Calculated properties

InMn$_3$Ti$_3$P [No. 38] by PET-OMat-S (machine-learned potential) (remark: without LO-TO splitting) => top optical phonon 383 cm⁻¹
1T-HfSe2 [P-3m1], +2.25% shear strain between [11-20] and [0001] by optB88-vdW (remark: without LO-TO splitting) => top optical phonon 208 cm⁻¹